* SiICH3* decomposition to CH3* and SiI* over the Si-terminated (210) facet of HfSi (lattice parameters ordered b < c < a): RPBE//rev-vdW-DF2 (remark: not checked against measurements) reaction energy (each species adsorbed separately) 0.98 eV
* bare AlN(10-10), band of the Si-N stretch of N bonded to three Al and Si (mixed with the symmetric Al-N stretch of N bonded to three Al and Si; skeletal bend at Al bonded to four N; one mode per cell) at the reacting site after the step SiMe3(NMe2) → SiMe3* + NMe2*, 0.9 nm² surface cell: PBEsol (remark: not checked against measurements; the product may have lower forms) infrared intensity (per cell, field normal to the surface) 43 km/mol
* a-GaZnO (Ga:Zn = 5:1), Ga atom (bonded to 4 O at 1.86 to 1.91 Å), quenched structure 6, no defects: LAK on r²SCAN geometries (remark: such values missed their lab check; a learned potential made the glass; the sign means little, as η is near 1) quadrupole coupling C_Q of ⁷¹Ga -17.6 MHz
* CaF2 bulk phase [Fm-3m], etch reaction CaF2(s) + H(Me2amd)(g) → CaF(Me2amd)(g) + HF(g) (Me2amd = N,N'-dimethylacetamidinate): ωB97M-V//r²SCAN+rVV10 (remark: only r2SCAN+rVV10 has a lab check's verdict) overall reaction energy per atom removed 4.81 eV
* O adatom on the Mo(321) surface with an initial O areal density of 13.2 nm⁻², supercell area of 1.67 nm²: rev-vdW-DF2 (remark: the layer rearranges into a lower form than its reference) net Bader charge on the adsorbate -0.99 e, work function change on adsorption 0.08 eV, highest harmonic wavenumber of the adsorbate 568 cm-1
* monoclinic ZrO2, Ga replacing Zr neighboring Cl replacing O, charge -2, on the O site with 3 Zr at 2.05 to 2.16 Å, atom: Cl with 1 Ga at 2.54 Å, 4 Zr at 2.56 to 3.11 Å and 9 O at 2.75 to 3.10 Å, part of the defect: r²SCAN Bader charge of Cl (ground state) -0.73 e
* H-terminated Ge(001)-(2×1), band of the bend of H bonded to two Ge (mixed with the bend of GeH bonded to two Ge; the lower in wavenumber of 2 such; one mode per cell) at the reacting site after the step H* + H* → H2(g) (with both atoms from the first of two neighbouring top atoms that aren't dimerised (GeH-H and GeH-H); each site atom also has an outer H), 2.6 nm² surface cell: r²SCAN+rVV10 (remark: not checked against measurements; the product may have lower forms) infrared intensity (per cell, field normal to the surface) 0.0 km/mol
* an N vacancy with added F near the interface of SiO2 on the polar faces of GaN, 1.3 Å into the GaN from interface 1, the Ga face, (0001), of GaN against SiO2: r²SCAN (remark: one site in one model; the defect moves or rebonds away from this site; includes a wider rearrangement of the stack; a lower state of another sort isn't counted; its rebonding leaves an atom further out short of a bond; not checked against measurements) binding energy (positive if bound) relative to a free F atom (Fermi level at the VBM of GaN) 3.20 eV, binding energy (positive if bound) relative to a free F atom (Fermi level at mid-gap of GaN) 4.38 eV